{"compound": "inverse Heusler Fe2CoSi", "space_group": "F-43m", "system": "neutral Co vacancy, 32-atom cell, from the pure elements", "method": "SevenNet-0 (machine-learned potential)", "E_form [eV]": 1.3}
{"compound": "AgSnSb", "space_group": "F-43m, cubic", "system": "V_Sb[0] center, supercell size: 24 atoms, reference: pure elements", "method": "r2SCAN+D3(BJ)", "remark": "doubtful: it includes the strain energy of another functional's geometry", "E_form [eV]": 1.0}